Simulation summary

When double perovskite Ba2CoReO6 is calculated with r2SCAN+U, the cobalt site moment is 2.60 Bohr magnetons and the rhenium site moment is -0.40 Bohr magnetons.

When Ag2MnS3 in Cc, monoclinic is calculated with r²SCAN, the manganese site moment is 3.29 Bohr magnetons.

We ran r2SCAN+U on Fe5O2F8 in P21/c and found that its oxygen site moment is -0.15 Bohr magnetons.

When Rb2MnVF6 in Fm-3m, cubic is calculated with r2SCAN+U, the manganese site moment is 4.26 Bohr magnetons and the vanadium site moment is -2.27 Bohr magnetons.

We ran r²SCAN on Gd2Mo3O12 (gadolinium molybdate) in C2/c, monoclinic and found that its gadolinium site moment is 6.88 Bohr magnetons.

When VMnSi4 in C2/m, monoclinic is calculated with r²SCAN, the vanadium site moment is -0.12 Bohr magnetons and the manganese site moment is 1.03 Bohr magnetons.

We ran r2SCAN+rVV10 on Tl2MnTi2Se6 in C2/m, monoclinic and found that its manganese site moment is 4.25 Bohr magnetons and its titanium site moment is 0.18 Bohr magnetons.

When CuMnFeO4 in P4122, tetragonal is calculated with r2SCAN+U, the copper site moment is 0.35 Bohr magnetons, the manganese site moment is -3.00 Bohr magnetons and the iron site moment is 3.95 Bohr magnetons.

When Ni2PdGa in P4/mmm, tetragonal is calculated with r²SCAN, the nickel site moment is 0.49 Bohr magnetons and the palladium site moment is 0.10 Bohr magnetons.

We ran r2SCAN+U on KPbCrF6 in P-31c, trigonal and found that its chromium site moment is 2.42 Bohr magnetons.

We ran r2SCAN+U+rVV10 on NiMn2O6 in P-31m, trigonal and found that its nickel site moment is 0.20 Bohr magnetons, its manganese site moment is 2.66 Bohr magnetons and its oxygen site moment is -0.05 Bohr magnetons.

We ran r2SCAN+U+rVV10 on NiSiF6·6H2O in R-3, rhombohedral and found that its nickel site moment is 1.74 Bohr magnetons.